DFT results

PBE0-D3(BJ)//ωB97X-D3(BJ) predicts that the gas-phase electron-impact dissociative ionization e + Si(SiH3)Cl2 → Si(SiH3)Cl⁺ + Cl + 2e (remark: not checked against measurements) has a thermochemical threshold energy at 0 K of 11.76 eV.

r2SCAN-D4//ωB97X-D3(BJ) gives the formation of the H2NO⁺/H⁻ ion pair in electron collisions with free NH2OH molecules (parent molecule: hydroxylamine) (remark: not checked against measurements) a thermochemical threshold energy at 0 K of 11.66 eV.

r2SCAN-D4//ωB97X-D3(BJ) predicts that the gas-phase dissociative electron attachment e⁻ + Nb(NH2)5 → Nb(NH2)4⁻ + NH2 (remark: not checked against measurements; a ground state's spin is unsure) has a thermochemical threshold energy at 0 K of 3.15 eV.

PBE0-D3(BJ)//ωB97X-D3(BJ) gives dissociative electron attachment to gas-phase AlCl(NH3) producing AlCl⁻ and NH3 (remark: not checked against measurements) a thermochemical threshold energy at 0 K of 0.23 eV.

B2GP-PLYP-D3(BJ)//ωB97X-D3(BJ) predicts that H⁻ production by DEA to gas-phase GeHF3 with GeF3 as the neutral fragment (remark: not checked against measurements) has a thermochemical threshold energy at 0 K of 3.07 eV.

ωB97M-V//ωB97X-D3(BJ) predicts that the gas-phase dissociative electron attachment e⁻ + TaCl3(OtBu) → TaCl2(OtBu) + Cl⁻ (remark: not checked against measurements; spin-contaminated) has a thermochemical threshold energy at 0 K of 0.65 eV.

PBE0-D3(BJ)//ωB97X-D3(BJ) predicts that the gas-phase ion-pair formation e⁻ + GaMe2(NMe3) → GaMe(NMe3)⁺ + CH3⁻ + e⁻ (remark: not checked against measurements) has a thermochemical threshold energy at 0 K of 8.03 eV.

B2GP-PLYP-D3(BJ)//ωB97X-D3(BJ) predicts that the gas-phase dissociative ionization e⁻ + ZrCl3(SMe) → ZrCl3 + SMe⁺ + 2 e⁻ (remark: not checked against measurements) has a thermochemical threshold energy at 0 K of 12.81 eV.

PBE0-D3(BJ)//ωB97X-D3(BJ) predicts that dissociative electron ionisation of an isolated FeH(CO) molecule into FeH⁺, neutral CO and 2 outgoing electrons (remark: not checked against measurements) has a thermochemical threshold energy at 0 K of 9.07 eV.

CCSD(T)//ωB97X-D3(BJ) gives dissociative electron attachment to gas-phase AsH2(SiH3) yielding AsH(SiH3)⁻ + H (remark: not checked against measurements) a thermochemical threshold energy at 0 K of 1.33 eV.

ωB97M-V//ωB97X-D3(BJ) gives the gas-phase electron-impact dissociative ionization e + Rh(O)H2 → Rh(O)H⁺ + H + 2e (remark: not checked against measurements) a thermochemical threshold energy at 0 K of 11.57 eV.

CCSD(T)//ωB97X-D3(BJ) gives the gas-phase dissociative ionization e⁻ + TaO(OMe)2 → TaO(OMe)⁺ + OCH3 + 2 e⁻ (remark: not checked against measurements) a thermochemical threshold energy at 0 K of 12.30 eV.

B2GP-PLYP-D3(BJ)//ωB97X-D3(BJ) gives neutral pyridine loss from gaseous AlF3(py) upon electron attachment to give AlF3⁻ (py: pyridine) (remark: not checked against measurements) a thermochemical threshold energy at 0 K of 0.95 eV.

r2SCAN-D4//ωB97X-D3(BJ) gives the gas-phase electron-impact dissociative ionization Ni(PH3) + e⁻ → Ni⁺ + PH3 + 2e⁻ (remark: not checked against measurements) a thermochemical threshold energy at 0 K of 9.48 eV.

ωB97M-V//ωB97X-D3(BJ) gives the gas-phase ion-pair formation e⁻ + SnHMe2 → SnMe2⁺ + H⁻ + e⁻ (remark: not checked against measurements) a thermochemical threshold energy at 0 K of 8.84 eV.

ωB97M-V//ωB97X-D3(BJ) gives the gas-phase dissociative electron attachment e⁻ + NiCpF → NiCp⁻ + F (remark: not checked against measurements; a ground state's spin is unsure) a thermochemical threshold energy at 0 K of 4.51 eV.

PBE0-D3(BJ)//ωB97X-D3(BJ) predicts that the formation of the WS⁺/Cl⁻ ion pair in electron collisions with free WSCl molecules (remark: not checked against measurements) has a thermochemical threshold energy at 0 K of 8.71 eV.

CCSD(T)//ωB97X-D3(BJ) predicts that dissociative electron ionisation of an isolated ZrCl2(OH)2 molecule into ZrCl2(OH)⁺, neutral OH and 2 outgoing electrons (remark: not checked against measurements) has a thermochemical threshold energy at 0 K of 12.86 eV.

PBE0-D3(BJ)//ωB97X-D3(BJ) gives the gas-phase dissociative ionization e⁻ + dmp → (CH3)2NCH2CH2⁺ (rearranged) + CH2 + 2 e⁻ (parent molecule: 3-dimethylaminopropyl radical) (remark: not checked against measurements) a thermochemical threshold energy at 0 K of 8.89 eV.

B2GP-PLYP-D3(BJ)//ωB97X-D3(BJ) gives the gas-phase dissociative ionization e⁻ + CH3CO → CH2=C=O + H⁺ + 2 e⁻ (parent molecule: acetyl radical) (remark: not checked against measurements) a thermochemical threshold energy at 0 K of 15.33 eV.

CCSD(T)//ωB97X-D3(BJ) predicts that the gas-phase dissociative electron attachment e⁻ + MoOI2 → MoOI + I⁻ (remark: not checked against measurements; some of this molecule's thresholds have a large triples correction) has a thermochemical threshold energy at 0 K of 0.15 eV.

CCSD(T)//ωB97X-D3(BJ) gives the gas-phase dissociative electron attachment e⁻ + WOCl3 → WOCl2⁻ + Cl (remark: not checked against measurements; some of this molecule's thresholds have a large triples correction) a thermochemical threshold energy at 0 K of 1.67 eV.

PBE0-D3(BJ)//ωB97X-D3(BJ) predicts that the gas-phase dissociative electron attachment e⁻ + ZnCl2(PH3) → ZnCl2⁻ + PH3 (remark: not checked against measurements) has a thermochemical threshold energy at 0 K of -0.68 eV.

CCSD(T)//ωB97X-D3(BJ) predicts that the gas-phase dissociative electron attachment e⁻ + CoCp(CO) → Co(CO)⁻ + Cp (remark: not checked against measurements; some of this molecule's thresholds have a large triples correction) has a thermochemical threshold energy at 0 K of 3.22 eV.

ωB97M-V//ωB97X-D3(BJ) predicts that the gas-phase electron-impact dissociative ionization e + VO(NH2)2 → V(NH2)2⁺ + O + 2e (remark: not checked against measurements; unsure, as CCSD(T) disagrees) has a thermochemical threshold energy at 0 K of 13.35 eV.

r2SCAN-D4//ωB97X-D3(BJ) predicts that the gas-phase ion-pair formation e⁻ + SiH2Et2 → SiHEt2⁺ + H⁻ + e⁻ (remark: not checked against measurements) has a thermochemical threshold energy at 0 K of 9.67 eV.

PBE0-D3(BJ)//ωB97X-D3(BJ) predicts that dissociative electron attachment to gas-phase Ir(SiH3)(CO)4 producing Ir(SiH3)(CO)3⁻ and CO (remark: not checked against measurements) has a thermochemical threshold energy at 0 K of -0.73 eV.

PBE0-D3(BJ)//ωB97X-D3(BJ) predicts that the gas-phase dissociative ionization e⁻ + nPrOH → CH2CH2OH + CH3⁺ + 2 e⁻ (parent molecule: 1-propanol) has a thermochemical threshold energy at 0 K of 13.68 eV.

CCSD(T)//ωB97X-D3(BJ) gives the electron-induced loss of a singly charged chlorine cation from gas-phase CHClBr leaving neutral CHBr and 2 free electrons (remark: not checked against measurements; a ground state's spin is unsure; spin-contaminated) a thermochemical threshold energy at 0 K of 16.49 eV.

ωB97M-V//ωB97X-D3(BJ) gives the gas-phase dissociative electron attachment e⁻ + BiPh2 → BiPh⁻ + Ph (remark: not checked against measurements) a thermochemical threshold energy at 0 K of 0.91 eV.

PBE0-D3(BJ)//ωB97X-D3(BJ) gives the gas-phase dissociative electron attachment e⁻ + ZrCpBr2 → ZrBr2⁻ + Cp (remark: not checked against measurements; a ground state's spin is unsure) a thermochemical threshold energy at 0 K of 3.39 eV.

CCSD(T)//ωB97X-D3(BJ) predicts that the gas-phase dissociative electron attachment e⁻ + ZrH2F → ZrHF⁻ + H (remark: not checked against measurements; spin-contaminated) has a thermochemical threshold energy at 0 K of 2.22 eV.